Computed values

We ran PET-OMat-S (machine-learned potential) on tetragonal Ta5ZrSi4 in P4/m and found that its bulk modulus is 192 GPa.
We ran r²SCAN on monoclinic NiAuS2 in P2/c and found that its bulk modulus is 103 GPa.
We ran HSE on MoC in P-6m2 (on the lattice of VC) and found that its bulk modulus is 600 GPa.
We ran r²SCAN on orthorhombic lanthanum titanium trioxide (LaTiO3) in Imma and found that its bulk modulus is 192 GPa.